DFT results

- reaction Al(C2H5)3* → Al(C2H5)2* + C2H5* on Al-terminated θ-CuAl2(001) precovered with 2.2 dmap per nm², 1.83 nm² cell, dmap: 1-dimethylamino-2-propoxide: RPBE//rev-vdW-DF2 (remark: the surface itself rearranges; it may split as it lands; the layer rearranges into a higher form than its reference, and a lower one may exist; the reactant is unbound in this method, so this means little) ETS − EIS, with the adsorbed reactant as initial state 1.01 eV
- gaseous GeCl3(dmae), name: trichloro(2-dimethylaminoethoxy)germane: ωB97M-V without VV10//ωB97X-D3(BJ) (remark: not checked against measurements) isotropic static electronic polarizability 19.4 Å3
- surface reaction CO2_ads → CO_ads + O_ads on Mo(110) with 5.3 × 10¹⁴ cm⁻² of preadsorbed C, cell cross-section 1.12 nm^2: harmonic transition-state theory on RPBE//rev-vdW-DF2 (remark: the layer has a lower arrangement that the search missed; the surface itself rearranges; any barrier to entering the layer is left out) log10 of the reactive sticking coefficient at 300 °C, neglecting site blocking by the layer 0.0
- porous low-k organosilicate glass (SiCOH) with two methyl groups per three Si atoms (simulated as Si27C18O45H54), reaction Si-CH3 + H2O → Si-OH + CH4 of one molecule with one Si-CH3 bond, for one 1.84 Å Si–C bond selected for low transition-state energy, attacked Si coordinated by 3 O and 1 C, leaving C by 3 H and 1 Si, at 110°, 111° and 111° to the breaking bond: PBE0-D3(BJ) on r2SCAN+rVV10 geometries (remark: barely checked against measurements; the glass is a bond-switching model; probably about 0.2 eV too low, to judge by coupled cluster on molecules) barrier to reaction from the molecule's energetically most favourable state beside the bond 2.00 eV
- SiCl2I2* → SiCl2I* + I* on Ni/Si-terminated NiSi(111): harmonic transition-state theory on RPBE//rev-vdW-DF2 log10 of the reverse rate constant in s⁻¹ at 300 °C, per site at unit coverages -2.5, log₁₀ of the surface reaction probability per collision from the gas phase at 300 °C -9.1
- alpha-quartz silicon(IV) oxide (P3221, trigonal), (C(Si) + Cu(i)) complex, most stable configuration of each charge state: DD-r2SCAN (remark: not checked against measurements) Ω_rel for q = +2 with EF at the valence-band maximum -12.4 Å3, relaxation volume (charge state +2, electron reservoir at the CBM) 28.9 Å3
- (110)-oriented ZnF2 surface, reaction Zn* + 2 F* + HCOOH(g) → Zn vacancy + ZnF(HCOO)(g) + HF(g) at a top Zn atom (originally bonded to 5 F), 1.65 nm^2 surface supercell: rev-vdW-DF2//r2SCAN+rVV10 (remark: r2SCAN+rVV10 missed its lab check on which materials etch) overall reaction energy per atom removed 3.00 eV
- a-In–Ga–Zn–O with cation ratio In:Ga:Zn = 4:2:3, In atom (bonded to 5 O at 2.03 to 2.25 Å), sample 6, generated by quenching, no defect introduced: HSE06 on r2SCAN geometries (remark: such values missed their lab check, which had only other elements; a learned potential made the glass) QCC C_Q for In-115 -232 MHz
- HfO2(-111) (monoclinic, hydroxylated, 2.3 terminal OH nm⁻² + 2.3 bridging OH nm⁻²), N atom (bonded to 3 C, and to Hf of the surface) of intact adsorbed NEt3, surface coverage 0.76 nm⁻²: HSE06 ΔSCF on r2SCAN+rVV10 geometries (remark: its lab check passed, but had no case like this) N 1s binding energy (referenced to the vacuum level of the adsorbate-free surface, calibrated to one measured line) 404.66 eV
- Si-terminated TiSi2(111) surface (C54 structure) dosed in turn with Ti(CH3)Cl3, SiCl4 and H2 during thermal ALD of TiSi2, doses: 10 Pa for 2 s then 100 Pa for 10 s then 100 Pa for 10 s, with 5 s purges: a mean-field microkinetic model on RPBE//rev-vdW-DF2 (worse than guessing on published processes) (remark: this model missed its lab check; the model has no sink for the precursor's carbon, so any that stays limits growth; saturation is unsure, as dense layers rebuild the surface; no growth of TiSi2; that may be false, as this functional puts deposition too far uphill) net Si GPC at 400 °C 0.00 atoms/nm², net Ti GPC at 400 °C 0.00 atoms/nm²
- aluminium nitride (P63mc, hexagonal), ordered P-for-N substitution (1 per 8 N sites), WZ structure, P3m1 Al8N7P cell, charge state q = 0, (10-10)[-12-10] shear loading, other σij = 0: RPBE (remark: not checked against measurements; earlier instabilities weren't tested) theoretical shear strength at the first true-stress peak 12.4 GPa, critical engineering shear strain at the stress peak 17.5 %, Δτ_ideal/τ_ideal(pure host) -31.1 %
- aqueous-phase reaction between HF and SiF(OH)2(NHSiH3) forming SiH3(NH2) and SiF2(OH)2, non-ionized species at 1 mol·L⁻¹ in pure water, solvent not modeled explicitly: ωB97M-V/C-PCM//B3LYP-D4 (remark: checked against only a few measurements) free-energy change ΔG from reactants to products at 25 °C -66.2 kJ mol⁻¹